Computed values

scalar-relativistic LDA gives a free pair of neutral silicon and copper atoms (lowest electronic state found, relative to the separate atoms) (remark: not checked against measurements) an interaction energy (0.5 Å apart) of 784.3 eV, an interaction energy (0.6 Å apart) of 454.2 eV, an interaction energy (0.7 Å apart) of 265.6 eV, an interaction energy (0.8 Å apart) of 151.3 eV, an interaction energy (0.9 Å apart) of 87.89 eV and an interaction energy (1 Å apart) of 52.46 eV.

scalar-relativistic ωB97M-V predicts that a free pair of neutral silicon and chromium atoms (lowest electronic state found, relative to the separate atoms) (remark: not checked against measurements) has an interaction energy (1.6 Å apart) of 3.358 eV, an interaction energy (1.8 Å apart) of 0.513 eV and an interaction energy (2 Å apart) of -0.706 eV.

scalar-relativistic Hartree-Fock predicts that a free pair of neutral scandium and mercury atoms (lowest electronic state found, relative to the separate atoms) (remark: not checked against measurements) has an interaction energy (1.3 Å apart) of 53.55 eV, an interaction energy (1.4 Å apart) of 37.57 eV, an interaction energy (1.5 Å apart) of 26.80 eV, an interaction energy (1.6 Å apart) of 19.25 eV, an interaction energy (1.8 Å apart) of 10.25 eV and an interaction energy (2 Å apart) of 5.595 eV.

scalar-relativistic CCSD(T) predicts that a free pair of neutral sulfur and tungsten atoms (lowest electronic state found, relative to the separate atoms) (remark: not checked against measurements; lacks spin-orbit coupling, which matters here) has an interaction energy (0.9 Å apart) of 199.7 eV, an interaction energy (1 Å apart) of 124.3 eV, an interaction energy (1.1 Å apart) of 78.89 eV, an interaction energy (1.2 Å apart) of 50.04 eV, an interaction energy (1.3 Å apart) of 30.18 eV and an interaction energy (1.4 Å apart) of 16.94 eV.

scalar-relativistic LDA predicts that a free pair of neutral technetium and osmium atoms (lowest electronic state found, relative to the separate atoms) (remark: not checked against measurements; lacks spin-orbit coupling, which matters here) has an interaction energy (1.8 Å apart) of -5.357 eV and an interaction energy (2 Å apart) of -6.563 eV.

scalar-relativistic ωB97M-V predicts that a free pair of neutral nickel and silver atoms (lowest electronic state found, relative to the separate atoms) (remark: not checked against measurements) has an interaction energy (0.7 Å apart) of 589.5 eV, an interaction energy (0.8 Å apart) of 349.2 eV, an interaction energy (0.9 Å apart) of 216.6 eV, an interaction energy (1 Å apart) of 137.2 eV, an interaction energy (1.1 Å apart) of 87.40 eV and an interaction energy (1.2 Å apart) of 55.71 eV.

scalar-relativistic MP2 predicts that a free pair of neutral zinc and arsenic atoms (lowest electronic state found, relative to the separate atoms) (remark: not checked against measurements) has an interaction energy (1.8 Å apart) of 2.372 eV, an interaction energy (2 Å apart) of 0.963 eV, an interaction energy (2.2 Å apart) of 0.230 eV and an interaction energy (2.4 Å apart) of -0.015 eV.

scalar-relativistic MP2 predicts that a free pair of neutral fluorine and cadmium atoms (lowest electronic state found, relative to the separate atoms) (remark: not checked against measurements) has an interaction energy (0.5 Å apart) of 866.7 eV, an interaction energy (0.6 Å apart) of 480.4 eV, an interaction energy (0.7 Å apart) of 280.3 eV, an interaction energy (0.8 Å apart) of 170.4 eV, an interaction energy (0.9 Å apart) of 106.3 eV and an interaction energy (1 Å apart) of 67.04 eV.

scalar-relativistic PBE0 gives a free pair of neutral palladium and tungsten atoms (lowest electronic state found, relative to the separate atoms) (remark: not checked against measurements; lacks spin-orbit coupling, which matters here) an interaction energy (1.8 Å apart) of 2.801 eV, an interaction energy (2 Å apart) of -0.467 eV and an interaction energy (2.2 Å apart) of -1.595 eV.

scalar-relativistic MP2 predicts that the Ir + Ir system (two neutral atoms in free space) (lowest electronic state found, relative to the separate atoms) (remark: not checked against measurements; lacks spin-orbit coupling, which matters here) has an interaction energy (1.1 Å apart) of 186.0 eV, an interaction energy (1.2 Å apart) of 111.7 eV, an interaction energy (1.3 Å apart) of 65.77 eV, an interaction energy (1.4 Å apart) of 37.38 eV and an interaction energy (1.5 Å apart) of 19.79 eV.

scalar-relativistic PBE0 gives a free pair of neutral argon and iodine atoms (lowest electronic state found, relative to the separate atoms) (remark: not checked against measurements) an interaction energy (3.25 Å apart) of 0.038 eV and an interaction energy (3.5 Å apart) of 0.005 eV.

scalar-relativistic CCSD(T) gives a free pair of neutral magnesium and hafnium atoms (lowest electronic state found, relative to the separate atoms) (remark: not checked against measurements; lacks spin-orbit coupling, which matters here; less sure, as one determinant describes the pair poorly) an interaction energy (2.4 Å apart) of 0.710 eV and an interaction energy (2.6 Å apart) of 0.496 eV.

scalar-relativistic CCSD(T) predicts that a free pair of neutral rhodium and hafnium atoms (lowest electronic state found, relative to the separate atoms) (remark: not checked against measurements; lacks spin-orbit coupling, which matters here; less sure, as one determinant describes the pair poorly) has an interaction energy (1.2 Å apart) of 75.18 eV.

scalar-relativistic MP2 predicts that a free pair of neutral strontium and rhodium atoms (lowest electronic state found, relative to the separate atoms) (remark: not checked against measurements; far from CCSD(T), as second order isn't enough) has an interaction energy (1.5 Å apart) of 12.66 eV and an interaction energy (1.6 Å apart) of 5.771 eV.

scalar-relativistic Hartree-Fock gives a free pair of neutral copper and barium atoms (lowest electronic state found, relative to the separate atoms) (remark: not checked against measurements) an interaction energy (2.2 Å apart) of 2.354 eV and an interaction energy (2.4 Å apart) of 1.245 eV.

scalar-relativistic ωB97M-V gives a free pair of neutral oxygen and xenon atoms (lowest electronic state found, relative to the separate atoms) (remark: not checked against measurements) an interaction energy (0.5 Å apart) of 865.8 eV, an interaction energy (0.6 Å apart) of 494.9 eV, an interaction energy (0.7 Å apart) of 302.2 eV, an interaction energy (0.8 Å apart) of 191.0 eV, an interaction energy (0.9 Å apart) of 119.8 eV and an interaction energy (1 Å apart) of 73.11 eV.

scalar-relativistic ωB97M-V gives an isolated pair of neutral Be and Ag atoms (lowest electronic state found, relative to the separate atoms) (remark: not checked against measurements) an interaction energy (0.9 Å apart) of 54.11 eV, an interaction energy (1 Å apart) of 33.23 eV, an interaction energy (1.1 Å apart) of 20.76 eV, an interaction energy (1.2 Å apart) of 13.10 eV, an interaction energy (1.3 Å apart) of 8.233 eV and an interaction energy (1.4 Å apart) of 5.051 eV.

scalar-relativistic LDA predicts that a free pair of neutral carbon and germanium atoms (lowest electronic state found, relative to the separate atoms) (remark: not checked against measurements) has an interaction energy (0.4 Å apart) of 780.9 eV, an interaction energy (0.45 Å apart) of 551.6 eV, an interaction energy (0.5 Å apart) of 395.5 eV, an interaction energy (0.6 Å apart) of 214.5 eV, an interaction energy (0.7 Å apart) of 123.8 eV and an interaction energy (0.8 Å apart) of 74.17 eV.

scalar-relativistic Hartree-Fock predicts that a free pair of neutral magnesium and scandium atoms (lowest electronic state found, relative to the separate atoms) (remark: not checked against measurements) has an interaction energy (0.15 Å apart) of 9032.6 eV, an interaction energy (0.2 Å apart) of 5189.0 eV, an interaction energy (0.25 Å apart) of 3255.6 eV, an interaction energy (0.3 Å apart) of 2206.0 eV, an interaction energy (0.35 Å apart) of 1586.1 eV and an interaction energy (0.4 Å apart) of 1140.5 eV.

scalar-relativistic MP2 gives a free pair of neutral rhodium and osmium atoms (lowest electronic state found, relative to the separate atoms) (remark: not checked against measurements; lacks spin-orbit coupling, which matters here; far from CCSD(T), as second order isn't enough) an interaction energy (1.5 Å apart) of 13.71 eV, an interaction energy (1.6 Å apart) of 5.624 eV and an interaction energy (1.8 Å apart) of -1.618 eV.

scalar-relativistic LDA predicts that a free pair of neutral chromium and rhenium atoms (lowest electronic state found, relative to the separate atoms) (remark: not checked against measurements; lacks spin-orbit coupling, which matters here) has an interaction energy (1.6 Å apart) of -1.931 eV, an interaction energy (1.8 Å apart) of -3.775 eV and an interaction energy (2 Å apart) of -3.678 eV.

scalar-relativistic MP2 predicts that a free pair of neutral hydrogen and cobalt atoms (lowest electronic state found, relative to the separate atoms) (remark: not checked against measurements) has an interaction energy (0.6 Å apart) of 31.18 eV, an interaction energy (0.7 Å apart) of 16.84 eV, an interaction energy (0.8 Å apart) of 9.056 eV, an interaction energy (0.9 Å apart) of 4.524 eV, an interaction energy (1 Å apart) of 1.597 eV and an interaction energy (1.2 Å apart) of -1.383 eV.

scalar-relativistic LDA predicts that a free pair of neutral cadmium and thallium atoms (lowest electronic state found, relative to the separate atoms) (remark: not checked against measurements; lacks spin-orbit coupling, which matters here) has an interaction energy (1.2 Å apart) of 139.9 eV, an interaction energy (1.3 Å apart) of 91.41 eV, an interaction energy (1.4 Å apart) of 59.76 eV, an interaction energy (1.5 Å apart) of 39.07 eV, an interaction energy (1.6 Å apart) of 25.32 eV and an interaction energy (1.8 Å apart) of 10.41 eV.

scalar-relativistic MP2 gives a free pair of neutral titanium and hafnium atoms (lowest electronic state found, relative to the separate atoms) (remark: not checked against measurements; lacks spin-orbit coupling, which matters here) an interaction energy (1.1 Å apart) of 76.55 eV, an interaction energy (1.2 Å apart) of 46.66 eV and an interaction energy (2 Å apart) of -0.972 eV.